Ag3OsI2Br6 in C2/m, monoclinic; r²SCAN+rVV10; mean Bader charge (Ag) 0.49 e; mean Bader charge (Os) 1.14 e; mean Bader charge (I) -0.25 e; mean Bader charge (Br) -0.35 e
Cs2BO2(OH) in Pnma; r²SCAN; distance to the next valence band 0.00 eV
LaPt2Cu3 in Cmmm, orthorhombic; r²SCAN; permittivity at 633 nm (ε1) -4.2; permittivity at 633 nm (ε2) 26
Ta6Mn7 in R-3m, rhombohedral; r²SCAN; resistivity times mean free path along worst axis 29.9 ×10⁻¹⁶ Ω m²
RbNiPO4 in R-3, rhombohedral; r²SCAN+U; volume 14 Å³/atom
ZrCuZn5 in P4/mmm; r²SCAN; plasma frequency 5.13 eV; rms Fermi velocity 6.18 ×10⁵ m/s; resistivity times mean free path 12.5 ×10⁻¹⁶ Ω m²; lowest plasma frequency 4.96 eV; highest plasma frequency 5.21 eV; resistivity times mean free path along best axis 12.3 ×10⁻¹⁶ Ω m²
LaCu3Zn2 in Cmcm; r²SCAN; colour CIELAB (L*) 82; colour CIELAB (a*) -3; colour CIELAB (b*) 6; colour CIELAB (C*) 7
Ba2Ir3Al9 in Cmcm, orthorhombic; r²SCAN; nearest neighbours (Ir–Al) 2.57 Å; nearest neighbours (Ba–Al) 3.16 Å